compound & symmetry & functional & bulk modulus [GPa] \\
\hline
tetragonal LiAg$_2$In$_4$ & No. 123 & r2SCAN meta-GGA & 56 \\
Ca3Au & Pnma & r²SCAN+rVV10 & 28 \\